| crystal | symmetry | method | ΔE$_{f}$ [eV/atom] |
|---|---|---|---|
| Ni$_{2}$TeS$_{2}$ | P$\bar{3}$, no. 147 | r²SCAN+rVV10 | -0.39 |
| Cu2MoO5 | I41/a | r2SCAN | -1.37 |